DFT results

Task: estimate the PBE+D3 result for double perovskite Cs2AgInBr6 (Fm-3m).
Answer: V/N 34.7 Å^3/atom

Q: What does SevenNet-0 (machine-learned potential) give for rhombohedral SrAl₂TiO₆ (R32)?
A: The V/N is 10.4 Å^3/atom.